Simulation summary

DFT-r2SCAN gives tetragonal LaNiGa5 in P4/mmm, #123 an energy of formation of -0.44 eV/atom. DFT-PBEsol gives orthorhombic LaAuSbBi in Pmm2, #25 an energy of formation of -0.74 eV/atom. DFT-HSE06 predicts that rhombohedral CaIn2CdCl6 in R3, #146 has an energy of formation of -1.45 eV/atom. DFT-PBEsol predicts that MnCrB8 in P2/m has an energy of formation of -0.34 eV/atom. DFT-PBEsol gives tetragonal K2HfClBr5 in I4mm, #107 an energy of formation of -1.79 eV/atom. DFT-HSE06 predicts that tetragonal TiMo2Cu in P4mm, #99 (remark: doubtful: it includes the strain energy of another functional's geometry) has an energy of formation of 0.06 eV/atom. DFT-r2SCAN gives rhombohedral Y5Sc3Bi6As2 in R-3m, #166 an energy of formation of -1.12 eV/atom. DFT-PBEsol gives cubic Tl2WBr6 in Fm-3m, #225 an energy of formation of -0.72 eV/atom. DFT (LDA) gives hexagonal Zr4TlCdC2 in P-6m2, #187 (remark: doubtful: it includes the strain energy of another functional's geometry) an energy of formation of -0.67 eV/atom. DFT-r2SCAN predicts that orthorhombic Mg4La2PtAg in Amm2, #38 has an energy of formation of -0.49 eV/atom. r²SCAN+rVV10 gives cubic Ti3Mo5 in Im-3m, #229 an energy of formation of -0.06 eV/atom. PET-MAD-S 1.6 (machine-learned potential) gives Ga4SnSb2Te in Cm an energy of formation of -0.16 eV/atom.